Relaxed structures from a DFT study of a free-standing (210) film of 4 cation layers cut from brookite (Pbca) TiO2; indexed on a 9.2 × 5.4 × 5.1 Å cell, with 4 H2O taken up on each face per 73 Å² cell

They can include metastable forms, forms that only their symmetry keeps from distorting, and reference structures, such as a clean host or a free molecule. Many lattices were held, and may come from another functional. Learned potentials proposed many of the starting structures, and made any amorphous part.

A film (16 H, 72 O and 32 Ti atoms), relaxed in r2SCAN+rVV10:
120
Lattice="5.1229 0 0 0 14.229 0 0 0 29.3" pbc="T T F"
H 4.852 5.041 6.975
O 4.002 5.474 7.139
O 0.486 1.735 7.155
H 0.783 2.664 7.225
O 2.082 8.854 7.158
H 1.77 9.777 7.224
H 2.65 12.124 7.226
O 3.495 12.604 7.154
H 1.329 1.245 7.298
H 1.244 8.352 7.273
H 3.235 13.551 7.347
H 4.564 6.973 7.593
O 4.829 7.789 8.113
O 2.835 0.711 8.177
O 1.596 4.167 8.223
O 0.955 11.321 8.229
Ti 3.139 4.947 8.722
Ti 4.36 1.414 8.918
O 4.178 3.289 8.874
O 3.505 10.421 8.879
Ti 4.61 12.054 8.891
O 2.33 6.768 9.021
Ti 3.218 8.564 9.013
O 0.216 13.881 8.987
O 4.923 5.593 9.729
O 2.741 12.711 9.747
Ti 1.899 0.155 9.847
O 0.962 1.943 9.871
Ti 0.729 3.778 9.898
Ti 0.666 7.174 9.896
O 1.605 9.071 9.856
Ti 1.889 10.963 9.973
O 3.531 1.112 10.574
O 2.384 4.456 10.607
O 4.188 8.241 10.56
O 0.18 11.583 10.618
O 1.621 0.004 11.746
O 4.935 3.738 11.679
O 2.753 10.848 11.688
O 0.951 7.106 11.75
Ti 3.28 4.418 12.276
Ti 3.244 0.908 12.439
O 3.508 6.267 12.443
Ti 4.386 11.539 12.4
Ti 4.443 8.024 12.457
O 4.178 13.372 12.453
O 2.381 2.606 12.642
O 0.185 9.721 12.651
O 4.934 1.446 13.165
O 2.768 8.565 13.17
O 1.624 4.901 13.345
Ti 0.691 3.148 13.37
Ti 1.864 6.722 13.438
Ti 1.852 10.247 13.436
O 0.947 12.017 13.353
Ti 0.734 13.867 13.425
O 2.384 0.296 14.134
O 4.18 4.071 14.055
O 0.192 7.416 14.129
O 3.501 11.184 14.075
O 0.94 2.935 15.234
O 2.754 6.703 15.179
O 4.945 13.824 15.174
O 1.619 10.05 15.253
Ti 3.295 0.255 15.883
Ti 4.413 3.873 15.872
Ti 4.425 7.397 15.87
Ti 3.252 10.971 15.938
O 3.508 2.104 15.955
O 4.185 9.219 15.964
O 0.206 5.555 16.139
O 2.373 12.673 16.143
O 2.746 4.399 16.658
O 4.942 11.513 16.666
O 1.617 0.748 16.855
Ti 1.824 2.58 16.909
Ti 1.882 6.095 16.851
O 0.947 7.853 16.865
Ti 0.683 13.21 16.867
Ti 0.719 9.701 17.032
O 0.192 3.273 17.62
O 3.513 7.013 17.558
O 2.373 10.381 17.629
O 4.184 14.116 17.562
O 2.743 2.537 18.69
O 1.628 5.879 18.749
O 4.947 9.663 18.702
O 0.971 13.007 18.733
Ti 4.452 3.156 19.336
Ti 3.229 6.945 19.412
Ti 3.291 10.341 19.412
O 3.526 12.175 19.438
O 4.168 5.049 19.453
Ti 4.461 13.965 19.46
O 0.181 1.409 19.56
O 2.363 8.526 19.579
O 2.779 0.239 20.318
Ti 0.657 5.557 20.297
O 4.892 7.351 20.29
Ti 2.05 2.067 20.418
O 0.944 3.699 20.43
O 1.617 10.831 20.434
Ti 1.801 12.706 20.388
Ti 0.578 9.173 20.587
O 3.518 2.797 21.081
O 4.158 9.95 21.087
O 0.276 13.409 21.13
O 2.269 6.331 21.196
H 2.005 7.147 21.715
H 0.674 0.568 21.959
H 3.806 5.765 22.034
H 3.893 12.874 22.007
H 0.089 1.996 22.083
H 4.333 4.341 22.084
O 4.644 5.264 22.15
H 3.343 11.456 22.085
O 0.935 1.515 22.153
O 1.447 8.648 22.167
O 3.049 12.387 22.151
H 2.299 9.078 22.325

A film (16 H, 72 O and 32 Ti atoms), relaxed in r2SCAN+rVV10:
120
Lattice="5.1229 0 0 0 14.229 0 0 0 30" pbc="T T F"
H 4.844 5.029 7.003
O 0.477 1.723 7.183
O 3.995 5.462 7.168
O 2.073 8.846 7.186
O 3.49 12.594 7.182
H 1.319 1.233 7.325
H 0.774 2.652 7.254
H 1.236 8.342 7.301
H 1.759 9.768 7.256
H 2.645 12.112 7.251
H 3.228 13.54 7.375
H 4.556 6.962 7.622
O 4.82 7.778 8.141
O 2.828 0.7 8.205
O 1.588 4.157 8.252
O 0.947 11.311 8.259
Ti 3.13 4.937 8.75
Ti 4.352 1.403 8.947
O 4.17 3.278 8.902
O 3.497 10.411 8.907
Ti 4.602 12.043 8.921
O 2.321 6.758 9.047
Ti 3.209 8.554 9.04
O 0.208 13.87 9.016
O 4.914 5.583 9.758
O 2.734 12.7 9.776
Ti 1.89 0.144 9.875
O 0.954 1.933 9.898
Ti 0.72 3.767 9.926
Ti 0.658 7.164 9.924
O 1.596 9.061 9.883
Ti 1.88 10.953 10.002
O 3.522 1.101 10.603
O 2.376 4.445 10.636
O 4.179 8.23 10.589
O 0.172 11.572 10.648
O 4.925 3.726 11.708
O 2.745 10.836 11.718
O 0.943 7.096 11.778
O 1.612 14.222 11.774
Ti 3.271 4.405 12.305
Ti 4.377 11.526 12.431
Ti 3.235 0.896 12.469
O 3.5 6.255 12.471
Ti 4.435 8.014 12.486
O 4.169 13.36 12.483
O 2.371 2.594 12.671
O 0.176 9.709 12.681
O 4.924 1.434 13.195
O 2.76 8.553 13.2
Ti 0.681 3.136 13.4
O 1.614 4.888 13.373
O 0.938 12.005 13.383
Ti 1.856 6.71 13.465
Ti 1.845 10.237 13.467
Ti 0.724 13.854 13.453
O 4.171 4.058 14.084
O 3.493 11.173 14.106
O 2.374 0.283 14.163
O 0.183 7.403 14.157
O 2.745 6.689 15.207
O 4.936 13.812 15.203
O 0.93 2.923 15.264
O 1.611 10.038 15.283
Ti 3.284 0.242 15.912
Ti 4.403 3.86 15.902
Ti 4.417 7.389 15.897
O 3.497 2.091 15.985
O 4.178 9.207 15.985
Ti 3.243 10.955 15.973
O 0.194 5.543 16.169
O 2.363 12.66 16.174
O 2.736 4.386 16.686
O 4.934 11.5 16.699
O 1.607 0.736 16.885
Ti 1.814 2.569 16.94
Ti 1.871 6.083 16.875
O 0.936 7.838 16.893
Ti 0.673 13.198 16.893
Ti 0.714 9.69 17.064
O 3.495 7.013 17.587
O 4.173 14.104 17.59
O 0.181 3.259 17.651
O 2.369 10.359 17.664
O 2.73 2.525 18.723
O 4.934 9.636 18.72
O 1.621 5.859 18.772
O 0.962 12.997 18.761
Ti 4.442 3.137 19.369
Ti 3.228 6.931 19.439
O 4.149 5.031 19.482
Ti 3.3 10.328 19.458
O 3.522 12.165 19.465
Ti 4.448 13.948 19.486
O 0.17 1.394 19.591
O 2.356 8.518 19.659
O 2.767 0.226 20.348
Ti 0.642 5.553 20.307
O 4.883 7.328 20.271
Ti 1.792 12.704 20.414
Ti 2.035 2.06 20.45
O 0.929 3.686 20.463
O 1.625 10.825 20.464
Ti 0.603 9.179 20.611
O 3.506 2.778 21.115
O 4.201 9.964 21.104
O 2.268 6.306 21.228
O 0.261 13.388 21.16
H 2.01 7.11 21.761
H 0.657 0.552 21.989
H 3.761 5.734 22.008
H 3.895 12.805 22.02
H 0.055 1.971 22.085
O 0.906 1.502 22.18
H 4.376 4.351 22.159
O 4.628 5.292 22.179
O 1.29 8.552 22.247
H 3.237 11.431 22.181
O 3.021 12.382 22.192
H 0.692 8.469 22.997

A film (16 H, 72 O and 32 Ti atoms), relaxed in r2SCAN+rVV10:
120
Lattice="5.1229 0 0 0 14.229 0 0 0 30.6" pbc="T T F"
H 3.256 5.619 6.99
O 3.853 5.538 7.741
O 0.46 1.71 7.791
H 0.676 2.661 7.802
O 2.069 8.799 7.804
H 1.816 9.739 7.825
O 3.468 12.588 7.803
H 2.618 12.119 7.9
H 1.334 1.286 7.963
H 1.202 8.355 7.975
H 3.221 13.538 7.992
H 4.571 6.98 8.224
O 2.824 0.704 8.823
O 4.83 7.784 8.756
O 1.641 4.127 8.882
O 0.946 11.312 8.87
Ti 3.165 4.912 9.377
O 4.188 3.265 9.521
O 3.492 10.406 9.521
Ti 4.598 12.031 9.535
Ti 4.354 1.386 9.569
O 0.207 13.865 9.634
O 2.323 6.763 9.715
Ti 3.205 8.539 9.678
O 4.918 5.572 10.327
O 2.733 12.698 10.393
Ti 1.888 0.142 10.497
O 0.961 1.925 10.519
Ti 0.739 3.762 10.528
Ti 0.668 7.16 10.544
O 1.589 9.061 10.502
Ti 1.881 10.954 10.615
O 3.525 1.093 11.223
O 4.184 8.234 11.212
O 2.374 4.454 11.266
O 0.171 11.568 11.262
O 4.932 3.732 12.321
O 2.745 10.833 12.332
O 0.936 7.079 12.395
O 1.613 14.218 12.393
Ti 3.278 4.401 12.922
Ti 4.377 11.523 13.047
Ti 3.236 0.894 13.091
O 3.5 6.253 13.091
Ti 4.435 8.01 13.109
O 4.17 13.356 13.1
O 2.375 2.591 13.287
O 0.177 9.706 13.298
O 4.926 1.433 13.81
O 2.758 8.55 13.814
Ti 0.683 3.137 14.012
O 1.618 4.884 13.998
O 0.94 12.002 13.998
Ti 1.859 6.703 14.083
Ti 1.845 10.234 14.081
Ti 0.724 13.851 14.071
O 4.175 4.054 14.701
O 3.494 11.17 14.72
O 2.376 0.28 14.781
O 0.186 7.402 14.775
O 2.748 6.688 15.824
O 4.938 13.809 15.82
O 0.933 2.919 15.879
O 1.613 10.036 15.899
Ti 3.287 0.239 16.53
Ti 4.407 3.856 16.519
Ti 4.42 7.386 16.516
O 3.501 2.088 16.602
O 4.18 9.205 16.602
Ti 3.245 10.953 16.588
O 0.196 5.54 16.786
O 2.366 12.657 16.791
O 2.739 4.384 17.302
O 4.937 11.498 17.314
O 1.61 0.733 17.501
Ti 1.874 6.08 17.49
O 0.939 7.836 17.509
Ti 0.676 13.196 17.51
Ti 1.816 2.567 17.554
Ti 0.717 9.688 17.678
O 3.498 7.01 18.204
O 4.176 14.101 18.207
O 0.184 3.257 18.268
O 2.372 10.357 18.279
O 2.733 2.522 19.338
O 4.937 9.634 19.334
O 1.623 5.856 19.387
O 0.965 12.995 19.377
Ti 4.444 3.135 19.985
O 4.152 5.029 20.098
Ti 3.231 6.928 20.056
Ti 3.302 10.326 20.073
O 3.525 12.163 20.082
Ti 4.451 13.946 20.104
O 0.173 1.391 20.207
O 2.359 8.516 20.274
Ti 0.645 5.551 20.922
O 4.886 7.326 20.886
O 2.77 0.224 20.965
Ti 1.795 12.702 21.031
Ti 2.037 2.058 21.065
O 0.931 3.684 21.079
O 1.628 10.823 21.079
Ti 0.606 9.177 21.224
O 3.509 2.776 21.73
O 4.204 9.962 21.718
O 2.271 6.304 21.843
O 0.264 13.385 21.777
H 2.012 7.109 22.376
H 0.662 0.55 22.608
H 3.765 5.733 22.625
H 3.897 12.802 22.638
H 0.059 1.969 22.701
O 0.909 1.501 22.798
H 4.38 4.35 22.776
O 4.632 5.291 22.796
H 3.24 11.428 22.798
O 3.023 12.379 22.81
O 1.293 8.55 22.859
H 0.697 8.47 23.61

A film (16 H, 72 O and 32 Ti atoms), relaxed in r2SCAN+rVV10:
120
Lattice="5.1229 0 0 0 14.229 0 0 0 30.6" pbc="T T F"
H 4.392 12.722 6.975
H 4.918 5.053 7.693
O 3.812 12.66 7.74
O 0.464 1.688 7.799
H 0.7 2.633 7.789
O 4.041 5.453 7.789
O 2.124 8.846 7.792
H 1.915 9.797 7.777
H 1.245 8.429 7.939
H 1.337 1.261 7.974
H 4.59 6.995 8.235
H 3.093 14.112 8.225
O 2.839 0.687 8.758
O 4.845 7.806 8.758
O 1.598 4.196 8.872
O 0.917 11.277 8.894
Ti 3.147 4.972 9.364
Ti 4.517 12.073 9.379
O 4.173 3.287 9.535
O 3.507 10.4 9.541
Ti 4.45 1.462 9.672
O 2.338 6.765 9.669
Ti 3.236 8.577 9.66
O 0.227 13.886 9.721
O 2.753 12.702 10.328
O 4.933 5.594 10.373
O 0.972 1.95 10.494
O 1.597 9.056 10.497
Ti 1.868 0.086 10.556
Ti 0.743 3.851 10.557
Ti 0.688 7.201 10.556
Ti 1.808 10.962 10.551
O 3.493 1.124 11.218
O 4.193 8.23 11.213
O 2.391 4.457 11.257
O 0.184 11.586 11.279
O 4.944 3.737 12.325
O 2.743 10.861 12.324
O 0.961 7.099 12.393
O 1.614 14.203 12.396
Ti 3.304 4.407 12.946
Ti 4.383 11.523 12.952
Ti 3.247 0.914 13.113
O 3.516 6.256 13.095
Ti 4.443 8.03 13.112
O 4.175 13.374 13.1
O 2.385 2.602 13.293
O 0.181 9.717 13.292
O 4.924 1.445 13.81
O 2.769 8.561 13.809
O 1.625 4.896 13.998
O 0.94 12.011 14.009
Ti 0.703 3.149 14.059
Ti 1.873 6.716 14.086
Ti 1.864 10.267 14.056
Ti 0.694 13.83 14.09
O 4.184 4.062 14.709
O 3.503 11.178 14.712
O 2.369 0.298 14.777
O 0.197 7.409 14.772
O 2.757 6.697 15.824
O 4.93 13.816 15.829
O 0.942 2.932 15.892
O 1.624 10.046 15.89
Ti 3.254 0.279 16.516
Ti 4.424 3.846 16.543
Ti 4.432 7.394 16.511
Ti 3.262 10.957 16.546
O 3.501 2.099 16.603
O 4.187 9.213 16.592
O 0.202 5.55 16.791
O 2.358 12.664 16.793
O 2.742 4.393 17.308
O 4.946 11.507 17.31
O 1.611 0.739 17.507
Ti 1.879 6.08 17.488
O 0.952 7.85 17.502
Ti 0.683 13.194 17.49
Ti 1.823 2.587 17.655
Ti 0.744 9.7 17.65
O 3.513 7.022 18.205
O 4.166 14.126 18.208
O 0.182 3.258 18.276
O 2.384 10.364 18.277
O 2.735 2.539 19.344
O 4.944 9.639 19.322
O 1.634 5.872 19.382
O 0.933 12.996 19.389
Ti 4.383 3.146 20.044
Ti 3.259 6.912 20.044
Ti 4.439 14.025 20.045
O 4.155 5.048 20.107
Ti 3.319 10.265 20.051
O 3.53 12.17 20.104
O 0.193 1.403 20.228
O 2.374 8.524 20.272
O 2.788 0.232 20.934
Ti 0.677 5.535 20.929
O 4.9 7.34 20.88
Ti 1.891 12.649 20.942
O 0.953 3.71 21.066
O 1.62 10.826 21.061
Ti 1.979 2.025 21.238
Ti 0.61 9.152 21.222
O 3.528 2.801 21.729
O 4.21 9.949 21.707
O 2.288 6.31 21.843
O 0.281 13.42 21.844
H 0.536 0.001 22.367
H 2.035 7.113 22.375
H 3.79 5.736 22.626
H 3.882 12.796 22.663
O 1.084 1.546 22.812
H 4.431 4.366 22.817
O 4.664 5.311 22.802
H 3.21 11.428 22.827
O 3.002 12.38 22.811
H 0.206 1.944 22.906
O 1.314 8.565 22.861
H 0.733 8.5 23.625

A film (16 H, 72 O and 32 Ti atoms), relaxed in r2SCAN+rVV10:
120
Lattice="5.1229 0 0 0 14.229 0 0 0 30.6" pbc="T T F"
H 3.236 5.664 7.002
O 3.838 5.557 7.745
H 1.954 9.677 7.668
O 3.661 12.574 7.738
H 3.341 13.494 7.689
O 0.426 1.723 7.789
H 0.639 2.675 7.801
O 2.119 8.727 7.779
H 1.302 1.302 7.959
H 1.218 8.37 7.978
H 4.566 6.993 8.226
H 1.507 11.892 8.258
O 2.774 0.754 8.829
O 4.832 7.796 8.758
O 0.94 11.317 8.795
O 1.625 4.139 8.886
Ti 3.148 4.924 9.378
Ti 4.319 12.149 9.377
O 4.175 3.282 9.522
O 3.507 10.407 9.519
Ti 4.308 1.402 9.55
O 2.321 6.773 9.732
Ti 3.215 8.561 9.678
O 0.171 13.873 9.659
O 4.913 5.582 10.328
O 2.727 12.699 10.332
Ti 1.818 0.217 10.489
O 0.942 1.932 10.525
Ti 0.721 3.795 10.54
Ti 0.667 7.173 10.541
O 1.567 9.081 10.473
Ti 1.815 10.956 10.66
O 3.507 1.108 11.216
O 4.175 8.241 11.216
O 0.165 11.553 11.246
O 2.361 4.456 11.269
O 4.926 3.738 12.318
O 2.738 10.847 12.309
O 0.938 7.089 12.39
O 1.61 14.207 12.375
Ti 3.281 4.395 12.928
Ti 4.409 11.525 12.973
Ti 3.234 0.902 13.073
O 3.5 6.252 13.09
Ti 4.438 8.016 13.111
O 4.167 13.356 13.08
O 2.373 2.59 13.287
O 0.18 9.705 13.293
O 4.92 1.43 13.801
O 2.758 8.556 13.806
Ti 0.685 3.139 14.046
O 1.612 4.887 13.999
O 0.934 12.003 13.983
Ti 1.863 6.701 14.075
Ti 1.855 10.241 14.081
Ti 0.706 13.849 14.054
O 4.173 4.053 14.703
O 3.492 11.167 14.702
O 2.364 0.278 14.766
O 0.187 7.402 14.772
O 2.749 6.692 15.819
O 4.929 13.804 15.811
O 0.932 2.924 15.882
O 1.613 10.037 15.89
Ti 3.258 0.274 16.493
Ti 4.415 3.835 16.531
Ti 4.424 7.387 16.507
O 3.494 2.091 16.582
O 4.182 9.207 16.591
Ti 3.268 10.957 16.556
O 0.194 5.543 16.787
O 2.362 12.655 16.787
O 2.732 4.384 17.301
O 4.942 11.5 17.301
O 1.61 0.728 17.492
Ti 1.872 6.07 17.476
O 0.945 7.843 17.5
Ti 0.683 13.201 17.467
Ti 1.811 2.58 17.641
Ti 0.736 9.69 17.657
O 3.505 7.017 18.2
O 4.172 14.131 18.193
O 0.173 3.24 18.271
O 2.383 10.356 18.271
O 2.734 2.517 19.316
O 4.941 9.632 19.324
O 1.626 5.866 19.375
O 0.926 12.979 19.37
Ti 4.36 3.141 20.044
Ti 3.253 6.902 20.037
Ti 4.423 14.018 20.032
O 4.143 5.046 20.095
Ti 3.313 10.257 20.06
O 3.532 12.159 20.094
O 0.182 1.402 20.265
O 2.368 8.517 20.272
O 2.78 0.218 20.869
Ti 0.665 5.54 20.915
O 4.894 7.333 20.877
Ti 1.885 12.659 20.91
O 0.93 3.707 21.059
O 1.623 10.822 21.063
Ti 1.941 2.043 21.212
Ti 0.614 9.155 21.22
O 3.468 2.828 21.7
O 4.208 9.944 21.707
O 2.285 6.293 21.836
O 0.267 13.41 21.83
H 2.036 7.096 22.37
H 0.517 14.214 22.363
H 3.778 5.668 22.617
H 3.895 12.79 22.614
H 4.505 4.335 22.842
O 4.673 5.293 22.802
O 2.998 12.42 22.802
O 1.248 1.436 22.853
O 1.304 8.553 22.862
H 3.161 11.463 22.853
H 1.86 1.329 23.588
H 0.693 8.449 23.598

A film (16 H, 72 O and 32 Ti atoms), relaxed in r2SCAN+rVV10:
120
Lattice="5.1229 0 0 0 14.229 0 0 0 30" pbc="T T F"
H 2.851 12.151 7.009
H 0.683 2.604 7.134
O 4.007 5.457 7.131
H 4.326 6.376 7.069
O 0.437 1.664 7.175
O 2.11 8.847 7.191
O 3.698 12.586 7.181
H 1.305 1.224 7.321
H 1.266 8.357 7.329
H 1.813 9.776 7.268
H 3.129 14.083 7.631
H 1.042 4.779 7.651
O 2.856 0.668 8.15
O 1.606 4.199 8.186
O 4.898 7.861 8.221
O 0.981 11.276 8.265
Ti 3.351 5.044 8.772
Ti 4.564 12.06 8.762
O 4.16 3.292 8.917
Ti 3.371 8.529 8.938
O 3.519 10.404 8.914
Ti 4.458 1.458 9.047
O 2.381 6.757 9.05
O 0.236 13.876 9.073
O 4.947 5.582 9.724
O 2.768 12.7 9.769
Ti 1.897 0.057 9.932
O 0.98 1.962 9.864
Ti 0.732 7.331 9.878
O 1.618 9.048 9.914
Ti 1.852 10.91 9.947
Ti 0.736 3.836 10.055
O 3.506 1.116 10.6
O 2.385 4.436 10.639
O 4.171 8.225 10.607
O 0.192 11.556 10.648
O 4.937 3.729 11.703
O 2.758 10.84 11.715
O 0.944 7.091 11.766
O 1.608 14.214 11.78
Ti 4.402 11.509 12.321
Ti 3.267 4.409 12.365
Ti 3.24 0.901 12.495
O 3.51 6.24 12.471
Ti 4.444 8.016 12.461
O 4.177 13.362 12.48
O 2.374 2.588 12.683
O 0.185 9.702 12.68
O 4.917 1.44 13.2
O 2.759 8.541 13.196
O 1.62 4.886 13.376
Ti 1.849 6.732 13.445
Ti 1.873 10.249 13.441
O 0.946 12 13.382
Ti 0.698 3.124 13.474
Ti 0.693 13.817 13.466
O 4.185 4.051 14.094
O 3.508 11.166 14.096
O 2.369 0.283 14.161
O 0.191 7.39 14.157
O 2.749 6.686 15.202
O 4.931 13.803 15.209
O 0.942 2.919 15.282
O 1.624 10.038 15.274
Ti 3.255 0.271 15.895
Ti 4.411 3.84 15.949
Ti 4.421 7.387 15.884
Ti 3.265 10.949 15.923
O 3.497 2.09 15.982
O 4.186 9.204 15.974
O 0.194 5.538 16.179
O 2.363 12.655 16.179
O 2.737 4.383 16.693
O 4.948 11.496 16.693
O 1.613 0.726 16.891
Ti 1.873 6.084 16.858
O 0.947 7.84 16.883
Ti 0.685 13.183 16.867
Ti 0.745 9.692 17.035
Ti 1.821 2.572 17.05
O 3.508 7.014 17.584
O 4.176 14.129 17.59
O 0.174 3.239 17.663
O 2.384 10.351 17.664
O 2.739 2.516 18.716
O 4.946 9.629 18.709
O 1.632 5.863 18.762
O 0.931 12.977 18.767
Ti 3.258 6.901 19.422
Ti 3.32 10.252 19.436
Ti 4.427 14.014 19.427
Ti 4.367 3.14 19.452
O 4.149 5.042 19.486
O 3.536 12.158 19.485
O 0.19 1.4 19.663
O 2.376 8.513 19.658
O 2.786 0.216 20.268
Ti 0.673 5.542 20.302
O 4.901 7.33 20.262
Ti 1.892 12.651 20.307
O 0.935 3.705 20.455
O 1.628 10.818 20.452
Ti 1.944 2.037 20.613
Ti 0.616 9.154 20.607
O 3.472 2.826 21.1
O 4.212 9.94 21.094
O 2.292 6.292 21.222
O 0.272 13.405 21.227
H 2.042 7.096 21.756
H 0.52 14.207 21.762
H 3.786 5.672 22.004
H 3.904 12.78 22.006
H 4.521 4.347 22.247
O 4.683 5.305 22.193
O 1.309 8.547 22.248
H 3.178 11.447 22.232
O 3.009 12.405 22.193
O 1.253 1.435 22.255
H 1.865 1.331 22.991
H 0.697 8.441 22.984
